Calculated properties

Rb2PaF7 [C2/c]; DFT (r2SCAN); vibrational free energy at 50 K 39 meV atom⁻¹; vibrational free energy at 100 K 35 meV atom⁻¹; vibrational free energy at 200 K 17 meV atom⁻¹; vibrational free energy at 298 K -11 meV atom⁻¹; vibrational free energy at 600 K -137 meV atom⁻¹; vibrational free energy at 1000 K -364 meV atom⁻¹
Ca3Rh(CN)3 [P6_3/m]; DFT (r2SCAN); vibrational free energy at 50 K 80 meV atom⁻¹; vibrational free energy at 100 K 78 meV atom⁻¹; vibrational free energy at 200 K 67 meV atom⁻¹; vibrational free energy at 298 K 48 meV atom⁻¹; vibrational free energy at 600 K -46 meV atom⁻¹; vibrational free energy at 1000 K -223 meV atom⁻¹
Gd2MoO6 [I4_1/acd]; DFT (r2SCAN); vibrational free energy at 50 K 64 meV atom⁻¹; vibrational free energy at 100 K 62 meV atom⁻¹; vibrational free energy at 200 K 51 meV atom⁻¹; vibrational free energy at 298 K 32 meV atom⁻¹; vibrational free energy at 600 K -63 meV atom⁻¹; vibrational free energy at 1000 K -244 meV atom⁻¹
alpha-Al2O3 [R-3c]; DFT (r2SCAN); vibrational free energy at 50 K 93 meV atom⁻¹; vibrational free energy at 100 K 93 meV atom⁻¹; vibrational free energy at 200 K 90 meV atom⁻¹; vibrational free energy at 298 K 83 meV atom⁻¹; vibrational free energy at 600 K 28 meV atom⁻¹; vibrational free energy at 1000 K -96 meV atom⁻¹
IrPdB [Fdd2]; DFT (r2SCAN); vibrational free energy at 50 K 48 meV atom⁻¹; vibrational free energy at 100 K 44 meV atom⁻¹; vibrational free energy at 200 K 29 meV atom⁻¹; vibrational free energy at 298 K 4 meV atom⁻¹; vibrational free energy at 600 K -111 meV atom⁻¹; vibrational free energy at 1000 K -321 meV atom⁻¹
LiMnSb [P4/nmm]; DFT (r2SCAN); vibrational free energy at 50 K 32 meV atom⁻¹; vibrational free energy at 100 K 28 meV atom⁻¹; vibrational free energy at 200 K 9 meV atom⁻¹; vibrational free energy at 298 K -20 meV atom⁻¹; vibrational free energy at 600 K -154 meV atom⁻¹; vibrational free energy at 1000 K -390 meV atom⁻¹
luzonite-type InGa3N4; DFT (r2SCAN); vibrational free energy at 50 K 73 meV atom⁻¹; vibrational free energy at 100 K 72 meV atom⁻¹; vibrational free energy at 200 K 64 meV atom⁻¹; vibrational free energy at 298 K 49 meV atom⁻¹; vibrational free energy at 600 K -31 meV atom⁻¹; vibrational free energy at 1000 K -191 meV atom⁻¹
hexagonal RbZnF3 [P6_3/mmc]; DFT (r2SCAN); vibrational free energy at 50 K 38 meV atom⁻¹; vibrational free energy at 100 K 35 meV atom⁻¹; vibrational free energy at 200 K 19 meV atom⁻¹; vibrational free energy at 298 K -8 meV atom⁻¹; vibrational free energy at 600 K -130 meV atom⁻¹; vibrational free energy at 1000 K -351 meV atom⁻¹
Fe3SnGe [R-3m]; DFT (r2SCAN); vibrational free energy at 50 K 32 meV atom⁻¹; vibrational free energy at 100 K 29 meV atom⁻¹; vibrational free energy at 200 K 12 meV atom⁻¹; vibrational free energy at 298 K -16 meV atom⁻¹; vibrational free energy at 600 K -145 meV atom⁻¹; vibrational free energy at 1000 K -375 meV atom⁻¹
beta-NaFeO2-type LiInS2; DFT (r2SCAN); vibrational free energy at 50 K 42 meV atom⁻¹; vibrational free energy at 100 K 39 meV atom⁻¹; vibrational free energy at 200 K 24 meV atom⁻¹; vibrational free energy at 298 K -1 meV atom⁻¹; vibrational free energy at 600 K -118 meV atom⁻¹; vibrational free energy at 1000 K -332 meV atom⁻¹
C6H4CdN4S2 [P2_1/m]; r2SCAN+rVV10; vibrational free energy at 50 K 160 meV atom⁻¹; vibrational free energy at 100 K 158 meV atom⁻¹; vibrational free energy at 200 K 148 meV atom⁻¹; vibrational free energy at 298 K 133 meV atom⁻¹; vibrational free energy at 600 K 62 meV atom⁻¹; vibrational free energy at 1000 K -74 meV atom⁻¹
FeCl3 [P312]; r2SCAN+U+rVV10; vibrational free energy at 50 K 34 meV atom⁻¹; vibrational free energy at 100 K 31 meV atom⁻¹; vibrational free energy at 200 K 13 meV atom⁻¹; vibrational free energy at 298 K -15 meV atom⁻¹; vibrational free energy at 600 K -143 meV atom⁻¹; vibrational free energy at 1000 K -373 meV atom⁻¹
Ba3AlS4Cl [Pnma]; r2SCAN+rVV10; vibrational free energy at 50 K 32 meV atom⁻¹; vibrational free energy at 100 K 27 meV atom⁻¹; vibrational free energy at 200 K 6 meV atom⁻¹; vibrational free energy at 298 K -26 meV atom⁻¹; vibrational free energy at 600 K -167 meV atom⁻¹; vibrational free energy at 1000 K -412 meV atom⁻¹
Ag2MnSnSe4 [Pmn2_1]; r2SCAN+rVV10; vibrational free energy at 50 K 22 meV atom⁻¹; vibrational free energy at 100 K 14 meV atom⁻¹; vibrational free energy at 200 K -15 meV atom⁻¹; vibrational free energy at 298 K -55 meV atom⁻¹; vibrational free energy at 600 K -221 meV atom⁻¹; vibrational free energy at 1000 K -501 meV atom⁻¹
MoSeS [P-3m1]; r2SCAN+rVV10; vibrational free energy at 50 K 46 meV atom⁻¹; vibrational free energy at 100 K 44 meV atom⁻¹; vibrational free energy at 200 K 32 meV atom⁻¹; vibrational free energy at 298 K 11 meV atom⁻¹; vibrational free energy at 600 K -94 meV atom⁻¹; vibrational free energy at 1000 K -292 meV atom⁻¹
ZrSi2 [Pnma]; DFT (r2SCAN); vibrational free energy at 50 K 47 meV atom⁻¹; vibrational free energy at 100 K 46 meV atom⁻¹; vibrational free energy at 200 K 35 meV atom⁻¹; vibrational free energy at 298 K 15 meV atom⁻¹; vibrational free energy at 600 K -85 meV atom⁻¹; vibrational free energy at 1000 K -277 meV atom⁻¹
C22H12MnO8 [P-1]; r2SCAN+rVV10; vibrational free energy at 50 K 189 meV atom⁻¹; vibrational free energy at 100 K 189 meV atom⁻¹; vibrational free energy at 200 K 184 meV atom⁻¹; vibrational free energy at 298 K 175 meV atom⁻¹; vibrational free energy at 600 K 130 meV atom⁻¹; vibrational free energy at 1000 K 32 meV atom⁻¹
L12 CrPt3 [Pm-3m]; DFT (r2SCAN); vibrational free energy at 50 K 25 meV atom⁻¹; vibrational free energy at 100 K 21 meV atom⁻¹; vibrational free energy at 200 K -1 meV atom⁻¹; vibrational free energy at 298 K -35 meV atom⁻¹; vibrational free energy at 600 K -181 meV atom⁻¹; vibrational free energy at 1000 K -434 meV atom⁻¹
ZnMn2F6 [P42/mnm]; r2SCAN+U; vibrational free energy at 50 K 45 meV atom⁻¹; vibrational free energy at 100 K 43 meV atom⁻¹; vibrational free energy at 200 K 30 meV atom⁻¹; vibrational free energy at 298 K 8 meV atom⁻¹; vibrational free energy at 600 K -101 meV atom⁻¹; vibrational free energy at 1000 K -304 meV atom⁻¹
In5P3S3 [Pmm2]; r2SCAN+rVV10; vibrational free energy at 50 K 36 meV atom⁻¹; vibrational free energy at 100 K 31 meV atom⁻¹; vibrational free energy at 200 K 12 meV atom⁻¹; vibrational free energy at 298 K -18 meV atom⁻¹; vibrational free energy at 600 K -150 meV atom⁻¹; vibrational free energy at 1000 K -385 meV atom⁻¹
La5Y3O12 [I2_12_12_1]; DFT (r2SCAN); vibrational free energy at 50 K 51 meV atom⁻¹; vibrational free energy at 100 K 49 meV atom⁻¹; vibrational free energy at 200 K 38 meV atom⁻¹; vibrational free energy at 298 K 18 meV atom⁻¹; vibrational free energy at 600 K -83 meV atom⁻¹; vibrational free energy at 1000 K -274 meV atom⁻¹
La2Si3O9 [P63/m]; DFT (r2SCAN); vibrational free energy at 50 K 84 meV atom⁻¹; vibrational free energy at 100 K 83 meV atom⁻¹; vibrational free energy at 200 K 74 meV atom⁻¹; vibrational free energy at 298 K 58 meV atom⁻¹; vibrational free energy at 600 K -21 meV atom⁻¹; vibrational free energy at 1000 K -179 meV atom⁻¹
Pr2Br5 [P2_1/m]; r2SCAN+rVV10; vibrational free energy at 50 K 20 meV atom⁻¹; vibrational free energy at 100 K 13 meV atom⁻¹; vibrational free energy at 200 K -14 meV atom⁻¹; vibrational free energy at 298 K -54 meV atom⁻¹; vibrational free energy at 600 K -218 meV atom⁻¹; vibrational free energy at 1000 K -496 meV atom⁻¹
RbInTe2 [I4/mcm]; r2SCAN+rVV10; vibrational free energy at 50 K 15 meV atom⁻¹; vibrational free energy at 100 K 6 meV atom⁻¹; vibrational free energy at 200 K -26 meV atom⁻¹; vibrational free energy at 298 K -71 meV atom⁻¹; vibrational free energy at 600 K -253 meV atom⁻¹; vibrational free energy at 1000 K -553 meV atom⁻¹
LiTmSiO4 [Pnma]; DFT (r2SCAN); vibrational free energy at 50 K 78 meV atom⁻¹; vibrational free energy at 100 K 77 meV atom⁻¹; vibrational free energy at 200 K 68 meV atom⁻¹; vibrational free energy at 298 K 53 meV atom⁻¹; vibrational free energy at 600 K -27 meV atom⁻¹; vibrational free energy at 1000 K -187 meV atom⁻¹
NiU3O10 [P-1]; r2SCAN+U; vibrational free energy at 50 K 60 meV atom⁻¹; vibrational free energy at 100 K 58 meV atom⁻¹; vibrational free energy at 200 K 46 meV atom⁻¹; vibrational free energy at 298 K 27 meV atom⁻¹; vibrational free energy at 600 K -70 meV atom⁻¹; vibrational free energy at 1000 K -254 meV atom⁻¹
GaSe2 [P-1]; r2SCAN+rVV10; vibrational free energy at 50 K 27 meV atom⁻¹; vibrational free energy at 100 K 22 meV atom⁻¹; vibrational free energy at 200 K -2 meV atom⁻¹; vibrational free energy at 298 K -36 meV atom⁻¹; vibrational free energy at 600 K -185 meV atom⁻¹; vibrational free energy at 1000 K -442 meV atom⁻¹
Cs3TaSe4 [Pnma]; r2SCAN+rVV10; vibrational free energy at 50 K 17 meV atom⁻¹; vibrational free energy at 100 K 7 meV atom⁻¹; vibrational free energy at 200 K -28 meV atom⁻¹; vibrational free energy at 298 K -74 meV atom⁻¹; vibrational free energy at 600 K -259 meV atom⁻¹; vibrational free energy at 1000 K -564 meV atom⁻¹
Li8CoO6 [P6_3cm]; r2SCAN+U; vibrational free energy at 50 K 77 meV atom⁻¹; vibrational free energy at 100 K 76 meV atom⁻¹; vibrational free energy at 200 K 72 meV atom⁻¹; vibrational free energy at 298 K 60 meV atom⁻¹; vibrational free energy at 600 K -8 meV atom⁻¹; vibrational free energy at 1000 K -154 meV atom⁻¹
cubic CdMn7O12; r2SCAN+U; vibrational free energy at 50 K 62 meV atom⁻¹; vibrational free energy at 100 K 60 meV atom⁻¹; vibrational free energy at 200 K 50 meV atom⁻¹; vibrational free energy at 298 K 33 meV atom⁻¹; vibrational free energy at 600 K -56 meV atom⁻¹; vibrational free energy at 1000 K -231 meV atom⁻¹
FeNi5 [Cmmm]; DFT (r2SCAN); vibrational free energy at 50 K 39 meV atom⁻¹; vibrational free energy at 100 K 38 meV atom⁻¹; vibrational free energy at 200 K 25 meV atom⁻¹; vibrational free energy at 298 K 2 meV atom⁻¹; vibrational free energy at 600 K -109 meV atom⁻¹; vibrational free energy at 1000 K -316 meV atom⁻¹
perovskite NaSbO3 [Pnma]; DFT (r2SCAN); vibrational free energy at 50 K 66 meV atom⁻¹; vibrational free energy at 100 K 65 meV atom⁻¹; vibrational free energy at 200 K 57 meV atom⁻¹; vibrational free energy at 298 K 41 meV atom⁻¹; vibrational free energy at 600 K -43 meV atom⁻¹; vibrational free energy at 1000 K -211 meV atom⁻¹